DFT results

[HSE06 on r2SCAN geometries] single Na impurity in carbon-doped silicon oxide (SiCOH) with 25% CH2 bridging, q = 0, mean over supercells (remark: not checked against measurements; the glass is a bond-switching model; charge or spin leaves the guest in some cells; an electronic state is unsure): barrier to diffuse 10 Å from its lowest-energy site = 0.61 eV
[r2SCAN ΔSCF on r2SCAN+rVV10 geometries] non-crystalline InGaZnO4 carrying 6.9 OH per nm² of surface, N atom (bonded to 2 C and Zr, and to Ga of the surface; N-C 1.47 to 1.48 Å, N-Zr 2.26 Å, N-surface Ga 2.07 Å) of intact adsorbed ZrCp(NMe2)3, 0.86 nm⁻² coverage (remark: its lab check passed, but had no case like this; one small patch, and a learned potential made the glass; the surface is metastable, as it has a lower form; at best metastable, as a reacted form is lower): N 1s binding energy (referenced to the vacuum level of the adsorbate-free surface, calibrated to one measured line) = 403.79 eV
[DFT (r2SCAN)] N replacing O in the Ru(0001) / a-SiO2 / Ru(0001) stack with 1.1 O atoms per nm² in excess, within the amorphous SiO2 layer, d = 4.4 Å from the electrode's outermost plane, interface 1, 2 Si neighbours, 10.5×10¹³ cm^-2 (remark: one site in one model; not checked against measurements): defect formation energy at the electrode Fermi level, referenced to N2 and O2 molecules = 4.89 eV
[rev-vdW-DF2] one Pt atom on defect-free freestanding single-layer 1H-NbS2, in the ground-state configuration: atom–sheet distance, measured from the sheet's mid-plane = 1.55 Å, Bader effective charge of Pt, positive for electron loss = -0.22 e, Hirshfeld spin population of Pt, N↑ − N↓ = 0.00 μ_B, spin moment of the whole cell (N↑ − N↓) = 0 μ_B, minimum Pt–S distance = 2.27 Å, minimum Pt–Nb distance = 2.47 Å
[HSE06 ΔSCF on r2SCAN+rVV10 geometries] clean Si(100)-p(2×2) with buckled dimers, C atom (bonded to 2 C and O) of intact adsorbed acetylacetone (enol), 0.85 nm⁻² coverage (remark: at best metastable, as a reacted form is lower; less sure, as electrons probably drifted into a level that the hole pulls down): C 1s binding energy (referenced to the vacuum level of the adsorbate-free surface, calibrated to one measured line) = 291.06 eV
[ωB97M-V//r2SCAN+rVV10] bulk solid LaF3 (P-3c1), etch reaction LaF3(s) + H(Me2amd)(g) → LaF2(Me2amd)(g) + HF(g) (Me2amd = N,N'-dimethylacetamidinate) (remark: only r2SCAN+rVV10 has a lab check's verdict): overall ΔE per removed atom = 5.08 eV
[HSE06+D3(BJ)] interstitial hydrogen close to the interface of a-HfO2 on 1L WS2, 0.4 Å into the monolayer WS2 from interface 2, bonded to 1 O at charge +1, bonded to 1 Hf at charge -1 (remark: one site in one model; shallow levels aren't counted): equilibrium defect charge for any Fermi-level position within the band gap of monolayer WS2 = 1 e
[detailed balance with unit sticking on RPBE//rev-vdW-DF2] AlBr2Cl on Al-terminated gamma-TiAl(110) (remark: the same calculation in rev-vdW-DF2 missed its lab check on binding energies): lg(k_des/s⁻¹) at T = 200 °C = 4.7, lg(k_des/s⁻¹) at T = 300 °C = 6.8, lg(k_des/s⁻¹) at T = 400 °C = 8.2
[DD-r2SCAN] wurtzite zinc monoxide (P63mc, hexagonal), Mn replacing Zn, charge-state-specific ground-state geometry (remark: not checked against measurements): minimum eigenvalue of the elastic dipole tensor P(q = +2), electron chemical potential at the VBM (positive for a defect that expands the host) = 2.2 eV, intermediate principal value of the force dipole tensor (elastic dipole, positive for dilation of the crystal) in the +2 charge state, E_F at the valence band top = 4.9 eV, maximum eigenvalue of the elastic dipole tensor P_ij for q = +2 and E_F = E_VBM (positive = expansive) = 8.9 eV
[transition-state theory on optB88-vdW//r2SCAN+rVV10] bare W(110) surface, tetrakis(dimethylamido)hafnium adsorbed on a full inhibitor layer of acetylacetone (enol) (bound by Hacac → C5H7O2* + ½ H2; 2.7 per nm²), less one molecule per cell,, 1.48 nm² slab cell, gas phase at 10 Pa (remark: not checked against measurements; with estimated vibrations): log10 θ_eq of the intact molecule at 250 °C, neglecting reactions = -6.6
[PBE0-D3(BJ)//ωB97X-D3(BJ)] gaseous SiMe3(OiPr), name: isopropoxytrimethylsilane (remark: not checked against measurements): vertical ionization energy = 9.22 eV, adiabatic ionisation potential (AIP) = 8.88 eV
[optB88-vdW//rev-vdW-DF2] dissociation step *CH2CO → *CH2 + *CO on the (111) facet of Ni (remark: the same calculation in rev-vdW-DF2 missed its lab check): intrinsic activation energy of the surface step, from the adsorbed reactant = 0.35 eV, transition-state energy referenced to the vapour-phase reactant = -0.98 eV
[DFT (r2SCAN)] amorphous In-Ga-Zn oxide (In:Ga:Zn = 3:1:1), O atom (bonded to 1 In and 2 Ga; 2.23 Å from the defect) at an O vacancy (charge +2; the missing O was bonded to 3 In and 1 Ga; nearest metals Ga at 2.1 Å, In at 2.5 Å, In at 2.5 Å, In at 2.7 Å and In at 3.3 Å) (remark: such values missed their lab check; a learned potential made the glass): ¹⁷O QCC (C_Q) = 6.05 MHz, EFG asymmetry parameter η = 0.58
[scalar-relativistic r2SCAN] Cl–Cu pair (neutral atoms, isolated), lowest electronic state found, unrestricted calculation: N↑ − N↓ at 0.2 Å separation = 2, N↑ − N↓ at 0.25 Å separation = 2, N↑ − N↓ at 0.3 Å separation = 2, N↑ − N↓ at 0.35 Å separation = 2, N↑ − N↓ at 0.4 Å separation = 2, N↑ − N↓ at 0.45 Å separation = 2
[r2SCAN+rVV10] bare NiSi(010), in the setting Pnma, whose b is the shortest axis, surface Si atom (bonded to 4 Ni and Si, and to O of the adsorbate; 0.1 Å above the adsorbate-free surface's top heavy atom; one of 2 alike) beside reacted CF3COOH (split into OH (on Si) and C2F3O (on Ni and Si)), coverage 0.89 per nm² (remark: the thin slab distorts; the surface is metastable, as it has a lower form; other products may be lower): shortest Si–Ni bond length = 2.27 Å, d_max(Si–Ni) = 2.39 Å, bond length d(Si-Si) = 2.59 Å, substrate–adsorbate bond distance d(Si–O) = 1.64 Å
[DD-r2SCAN] HfO2 (Pca21), N on O's site next to Ti on Hf's site, in its lowest form at each charge (remark: not checked against measurements): minimum eigenvalue of the elastic dipole tensor P(q = -1), electron chemical potential at the VBM (positive for a defect that expands the host) = -4.3 eV, intermediate principal value of the force dipole tensor (elastic dipole, positive for dilation of the crystal) in the -1 charge state, E_F at the valence band top = -2.9 eV, maximum eigenvalue of the elastic dipole tensor P_ij for q = -1 and E_F = E_VBM (positive = expansive) = 1.7 eV
[ωB97M-V/C-PCM//B3LYP-D4] reaction of aqueous HF2⁻ with the arsenic-doped oxide model cluster Si(OH)3-OAs(OH)2 that breaks the Si–O bond, 3 additional explicit H₂O, etchant at 1 mol L⁻¹, associative reaction path (remark: this method missed its lab check): Gibbs energy ΔG of the post-reactive complex relative to the reactants at infinite separation (25 °C) = -6.7 kJ/mol
[optB88-vdW//rev-vdW-DF2] the reaction cyclo[CH(SiI)CHCHCHCH]* → (Cp)* + SiI* on Si-terminated CoSi2(111) (remark: not checked against measurements): surface reaction energy ΔE, each adsorbate in its own cell = 0.21 eV
[ωB97M-V//ωB97X-D3(BJ)] gas-phase fragmentation reaction [Ge(SH)2]⁺ → [SH]⁺ + Ge(SH) (remark: not checked against measurements): dissociation energy at 0 K = 4.67 eV
[r2SCAN+rVV10] adsorbate-free β-Si3N4(0001), surface Si atom (bonded to 3 N, and to Cl of the adsorbate; 0.3 Å below the adsorbate-free surface's top heavy atom) beside reacted BCl3 (split into BCl2 (on N and Si) and Cl (on Si)), 0.67 nm⁻² coverage (remark: the surface is metastable, as it has a lower form; other products may be lower): shortest Si–N bond length = 1.61 Å, d_max(Si–N) = 1.77 Å, substrate–adsorbate bond distance d(Si–Cl) = 2.32 Å
[PBEsol on HSE06 geometries] 4H-carborundum (P63mc, hexagonal), Co replacing Si, 4H polytype, charge -2, spin 3/2, on the hexagonal site of Si, about C3v symmetry, nucleus: C with 4 Si at 1.87 to 1.90 Å, 4.77 Å from the atom with the most spin, mean of 9 alike: ¹³C Fermi contact term a = 3.74 MHz, ¹³C anisotropic hyperfine parameter b (A∥ = a + 2b) = 0.62 MHz, Voronoi spin population of the atom = 0.015 electrons
[LAK on r2SCAN geometries] amorphous mixed oxide of indium, gallium and zinc in the atomic proportions 5:1:3, H atom (neighbours Zn at 1.64 Å (which has 3 O), In at 2.02 Å (5 O), In at 2.43 Å (3 O); nearest O at 2.72 and 2.74 Å) at an O vacancy holding one H (charge -1; as H on metal; the missing O was bonded to 3 In and 1 Zn; nearest metals In at 1.9 Å, Zn at 2.3 Å, In at 2.3 Å, In at 2.5 Å and In at 3.7 Å) (remark: such values missed their lab check, which had only other elements; a learned potential made the glass; it may ionize in a larger cell; metals trap two of the electrons, and in HSE06 such forms are almost never as stable as charge +1): ²H quadrupole coupling constant C_Q = 0.042 MHz, EFG asymmetry parameter η = 0.89
[RPBE//r2SCAN+rVV10] Mo(110)-(2×1)-O surface (0.5 ML, threefold hollow sites), reaction HfCl4 → HfCl3* + Cl* (dissociative adsorption), A = 1.12 nm² per surface cell (remark: not checked against measurements): reaction energy at the most stable site found, from separated reactants to product = -0.58 eV
[PBEsol on HSE06 geometries] alpha-quartz silicon(IV) oxide (P3221, trigonal), F replacing O complexed with F replacing O, charge -1, spin 1/2, about C1 symmetry, nucleus: F with 1 Si at 1.58 Å, part of the defect, 3.09 Å from the atom with the most spin (remark: this charge is never the stable one): Voronoi spin population of the atom = 0.001 electrons